Computed values

cubic AuAl2 [Fm-3m], Ca diffusion by exchange with a vacancy, substitutional on the Al site, paired with an Al vacancy, chemical potentials limited by the elemental phases or spontaneous vacancy formation, competing compounds neglected
functional: optB86b-vdW on r2SCAN geometries
remark: the same calculation in r2SCAN missed its lab check; may not be converged with the cell's size; diffusion in real samples may be far faster
diffusion activation energy at the equilibrium vacancy concentration under Au-rich conditions: 1.53 eV
diffusion activation energy at the equilibrium vacancy concentration under Al-rich conditions: 2.19 eV

an extra Na atom in amorphous GeS2, Fermi level at mid-gap
functional: HSE06 on r2SCAN geometries
remark: not checked against measurements; a learned potential made the glass; the cell was lower at charge 0, which isn't counted; the guest binds to a flaw of the glass in some cells
preferred charge state: 1 e

reaction Al(EtCp)(CH3)2* → Al(CH3)2* + (EtCp)* on Al/Ru-terminated RuAl(110)
functional: rev-vdW-DF2
remark: further bonds break past the saddle
Al-C separation at the saddle point for the dissociating bond: 2.75 angstrom
magnitude of the imaginary frequency at the transition state in the rigid-slab approximation: 124 cm-1
net Bader charge of the adsorbate at the transition state: -0.11 e
ZPE correction to the forward barrier: 0.00 eV

Ho-doped, O-deficient tetragonal ZrO2 (P42/nmc) with Ho on 6.25% of cation sites and compensating vacancies on 1.56% of O sites, fully relaxed, single Zr30Ho2O63 SQS
functional: DFT-HSE06
remark: not checked against measurements; 4f levels left out
calculated band-gap energy (counting any defect levels): 5.68 eV

W dissolved interstitially in amorphous silicon nitride SiN:H with 20% H, charge q = +4, E_F − E_VBM = E_g/2, mean of the per-cell minimum-energy sites
functional: DFT-r2SCAN
remark: not checked against measurements; the glass is a bond-switching model; the guest binds to a flaw of the glass in some cells
formation energy in the W-rich limit (bulk W reference): 8.88 eV
formation energy with μ_W set to the energy of an isolated W atom: 0.95 eV

bulk ZrF4 crystal [C2/c], etch reaction ZrF4(s) + 3 CH3COOH(g) → ZrF(CH3COO)3(g) + 3 HF(g)
functional: RPBE//r2SCAN+rVV10
remark: only r2SCAN+rVV10 has a lab check's verdict
ΔE_overall per atom removed: 1.42 eV

amorphous oxide with a metal composition of In:Ga:Zn = 2:3:1, O atom (bonded to 2 In and 1 Ga at 1.82 to 2.13 Å), pristine structure from quench run 6
functional: LAK on r2SCAN geometries
remark: such values missed their lab check; a learned potential made the glass
¹⁷O C_Q: 4.00 MHz

additional Cl atom in a-Ru70Ta30, ensemble average over cells, strongest binding site half occupied when equilibrated with ideal Cl2 gas
functional: RPBE on rescaled r2SCAN geometries
remark: not checked against measurements; a most stable site has a host atom moved to another place, and a lower one may have been missed; a learned potential made the glass
log₁₀[p_gas(25 °C)/bar]: 55.6
log₁₀[p_gas(100 °C)/bar]: 46.3
log₁₀[p_gas(400 °C)/bar]: 29.7

the gas-phase ligand exchange Mo(CH2CHCH2)4 + SiH3N(CH3)2 → Mo(CH2CHCH2)3(N(CH3)2) + SiH3CH2CHCH2
functional: r2SCAN-D4//ωB97X-D3(BJ)
remark: not checked against measurements
ΔH_r(T = 298 K): 65.4 kJ/mol

first transition state for In–P bond cleavage in In(OH)2(H2O)-PH2 (InP cluster model) by H2SO4 in water, 3 further explicit waters, etchant at 1 mol/L, its parts already together, a path on which the metal first binds the new group; at this point: H transfer
functional: B3LYP-D4/C-PCM
In–P(leaving group) distance: 2.543 angstrom
imaginary frequency magnitude: 1088 cm-1

3C-SiC [F-43m], C self-interstitial (C_i), 3C polytype, charge +2, D2d symmetry, atom: the defect's C, with 1 C and 2 Si as neighbours
functional: DFT-r2SCAN
highest single-atom vibrational wavenumber with all other atoms frozen: 1272 cm-1
single-atom vibrational frequency along the axis of intermediate stiffness with all other atoms frozen: 666 cm-1
Einstein wavenumber along the softest principal axis (all other atoms fixed): 421 cm-1

amorphous In-Ga oxide (In:Ga = 1:5), O vacancy with one H 2.8 Å away (charge 0; as H on metal; the missing O was bonded to 1 In and 2 Ga; the metals nearest to the vacant site are Ga at 2.1 Å, In at 2.2 Å, Ga at 2.6 Å, In at 2.8 Å and Ga at 3.2 Å)
functional: LAK on r2SCAN geometries
remark: not checked against measurements; a learned potential made the glass; this form is never the stable one in HSE06
square root of the second central moment of the full EPR spectrum due to In, Ga and H hyperfine interactions: 477.2 mT
second-moment width √M_2 of the full In, Ga and H ESR hyperfine envelope omitting the nucleus with the largest share of M_2: 57.9 mT
spin-density participation ratio normalised to a cell of about 180 atoms: 0.035

amorphous Ga-Zn-O with Ga:Zn = 1:1, O atom (neighbours Ga at 1.85 Å (which has 4 O), Ga at 1.94 Å (5 O), Ga at 2.01 Å (5 O)), melt-quench model no. 2, without defects, 1 eV smearing, energy calibration from the experimental ZnO peak position
functional: r2SCAN with half a core hole
remark: not checked against measurements; a learned potential made the glass
O K-edge absorption cross section at the 1st of 3 peaks: 1.09 Mb
cross section at the 2nd of 3 maxima in the O K-edge NEXAFS: 0.99 Mb
absolute height of the 3rd of 3 oxygen K-edge absorption peaks: 0.84 Mb

pristine Pt(111), C atom (bonded to N and 2 C, and to Pt of the surface) of intact adsorbed aniline, 0.94 nm⁻² coverage
functional: PBEsol ΔSCF on r2SCAN+rVV10 geometries
remark: not checked against measurements
core-level C 1s binding-energy shift (relative to C bonded to N and 2 C in gaseous aniline, after adding the adsorbate-free surface's work function): 0.03 eV

bare W(110), C atom (bonded to 3 C, and to W of the surface) of intact adsorbed benzaldehyde, coverage 0.88 per nm²
functional: r2SCAN+rVV10
C-C bond length (min): 1.45 angstrom
d_max(C–C): 1.46 angstrom
C–W bond length to the surface: 2.18 angstrom
height h above the top non-H atom of the adsorbate-free slab: 2.2 angstrom

hydroxylated m-HfO2(-111) (2.3 terminal OH and 2.3 μ-OH per nm²), band of the torsion of OH bonded to Hf (mixed with the bend of OH bonded to Hf; motion of the slab's own bonds; one mode per cell) at the reacting site after the step O-H* + O-Hf(OH)3* → (O)2Hf(OH)2* + H2O (earlier: HfCl4 binds at O-H and loses Cl as HCl, then H2O replaces the grafted group's Cl with OH, releasing HCl (three times)), cell covering 1.3 square nanometres
functional: r2SCAN+rVV10
remark: the product may have lower forms; less sure, as it couples to atoms that were held
assigned motion's contribution to the vibrational band: 41 %

reaction Ir(EtCp)(cod)* → Ir(EtCp)* + cod* on Ir(100), cod: 1,5-cyclooctadiene
functional: harmonic transition-state theory on RPBE//rev-vdW-DF2
remark: only an estimate, as no saddle converged; the reactant is unbound in this method, so this means little
log10 of the forward rate coefficient in s⁻¹ at 200 °C: -20.4
log10 of the forward rate coefficient in s⁻¹ at 300 °C: -14.3
log10 of the forward rate coefficient in s⁻¹ at 400 °C: -10.1

Cu_Si at the CoSi2(111)/Ti(0001) coincidence interface (Si-terminated CoSi2), 1 solute per 0.86 nm², 7:12 surface unit cell match, twist angle 10.9°, Ti strain -2.2% and -2.2%
functional: RPBE
remark: not checked against measurements; an idealized interface, with no sites tried inside the Ti; the partner has distorted; the interface was relaxed in a higher electronic state
min E_seg vs. substitutional solute in bulk CoSi2 (E_seg < 0: segregation favored): -0.23 eV

Ru(dmbd)(CO)3* → Ru(CO)3* + dmbd* on Ru(0001) at 3.8 CO per nm² precoverage, 1.59 nm² cell, dmbd: 2,3-dimethylbutadiene
functional: RPBE//rev-vdW-DF2
remark: the barrier may be far too high, as the top wasn't joined to the reactant; no saddle, as the path falls straight to the products
E_max of the proposed path vs. gas-phase reactant: 0.72 eV

slab of Pca2_1 Hf0.5Zr0.5O2(111) in contact on both sides with the (111) surface of short-circuited platinum electrodes, 6 cation planes thick, ordered alloy, fcc Pt strained to fit the film, abrupt single-domain model, polarization counted from cubic fluorite, with 1 O added for each outermost cation at its top interface, polarized away from the top interface
functional: HSE06 band edges on the r2SCAN+rVV10 line-up
remark: this method missed its lab check; an electrode reconstructed
n-type SBH (polarization away from the interface): 3.48 eV
n-type SBH (polarization into the interface): 2.83 eV
Φ_p (P pointing away from the interface): 2.25 eV
depth of the valence-band maximum below the electrode Fermi level (P toward the interface): 2.90 eV

amorphous oxide with a metal composition of In:Ga:Zn = 2:1:3, O atom (of a hydroxyl; neighbours Zn at 2.00 Å (which has 4 O), Zn at 2.04 Å (4 O), In at 2.46 Å (6 O); H at 0.995 Å; 1.0 Å from the defect) at interstitial H (charge +1; as a hydroxyl; nearest metals Zn at 2.5 Å, Zn at 2.5 Å, Zn at 2.6 Å, In at 2.7 Å and In at 3.2 Å), 1 eV line broadening, absolute energy scale set by the measured peak of ZnO
functional: r2SCAN with half a core hole
remark: such values missed their lab check; a learned potential made the glass; includes a lasting rearrangement of the glass
O K-edge absorption threshold (taken at a cross-section of 0.25 Mb): 533.46 eV
center of mass of the O K-edge XAS spectrum between 528 and 548 eV: 539.83 eV
oxygen K-edge absorption peak energy (1st of 2 peaks): 536.6 eV
E_peak (O K-edge XAS, 2nd of 2 peaks): 540.5 eV

alpha-As2Te3, Co interstitial (Co_i)
functional: DFT-HSE06
remark: a lower state may be missing; spin-orbit coupling matters here, and is left out; less sure for a partly filled d or f shell; a less sure level; this method missed its lab check
transition level (2+/-) above E_v: 0.47 eV
transition level (2+/-) below E_c: 0.26 eV

(2×1) Si(100) with one fluorine atom chemisorbed on each atom of the surface dimers, etch step F(g) → F (on the site's neighbour Si), with the surface's Si-Si parted (the first reaction of F• near the Si-Si back bond of (*Ge)(*Si)(*SiF)SiF; Ge in place of one of the site's Si neighbours), computational cell spanning 1.18 nm² in the surface plane
functional: r2SCAN+rVV10
remark: this method missed its lab check on barriers; another bond may react more easily; no saddle was found; semilocal DFT tends to lower or remove radicals' barriers
barrier height above the first point on the reaction path: 0.00 eV

amorphous In-Zn-O with In:Zn = 1:3, Zn atom (bonded to 5 O; to 4 O without the defect; 3.69 Å from the defect) at an O vacancy (charge 0; the missing O was bonded to 1 In and 3 Zn; nearest metals Zn at 1.5 Å, Zn at 1.5 Å, In at 2.1 Å, Zn at 2.5 Å and Zn at 3.0 Å)
functional: HSE06 on r2SCAN geometries
remark: such values missed their lab check; a learned potential made the glass; it may ionize in a larger cell
zinc-67 quadrupolar coupling C_Q: -17.9 MHz